Al-doped polar orthorhombic Hf0.25Zr0.75O2 (Pca2₁) with Al on 6.25% of cation sites and charge-compensating vacancies on 1.56% of O sites, stress-free, one quasi-random Zr23Hf7Al2O63 cell, single domain, axis 1 the long one and 3 along the polarization as counted from fluorite
functional: DFT-HSE06
remark: not checked against measurements
piezoelectric tensor component d31: -4.2 pm/V
piezoelectric tensor component d32: -2.5 pm/V
piezoelectric tensor component d15: -4.7 pm/V
piezoelectric tensor component d24: 12.5 pm/V